Simulation summary

When Cu2GeSTe2 (Cm, No. 8) is calculated with PBEsol, the density of states within about 0.4 eV of the Fermi energy is 0.301 states/eV per atom and the ω_max(Γ) of the simulation cell is 305.3 cm-1.